Computed values

orthorhombic LaY3Se6 (space group Fdd2)
functional: PET-OMAD-S (machine-learned potential)
B_0: 36 GPa